RuRh2Ag in P3m1; PBEsol; E_f: 0.2 eV/atom
Lu2SbO2 in I4/mmm; PBEsol; bulk modulus K: 83 GPa
Re3Si4 in I4/mmm; PET-OMat-S (machine-learned potential); bulk modulus K: 245 GPa
Be4SiGe in R-3m; LDA (remark: without LO-TO splitting); highest phonon wavenumber at q = 0 (without LO–TO splitting): 540 cm^-1
Cu2GaAlSe4 in I-4; AM05; theoretical band-gap energy: 0.6 eV; vs experiment: CuAl0.5Ga0.5Se2 (alloy): band gap = 2.21 eV (single crystal, 10 K, from A exciton series, wavelength-modulated reflectivity)
Ti2RuCu in P4/mmm; GAM; N(E) within ~0.2 eV of E_F: 1.017 states/eV per atom; mean Fermi speed: 2.811 10⁵ m/s
Hf6PtAl2 in P-62m; optB86b-vdW; N(E) within ~0.2 eV of E_F: 0.864 states/eV per atom
SrIn5 in P6/mmm, under +2.25% shear between [11-20] and [0001]; HSE06; theoretical band-gap energy: 0.0 eV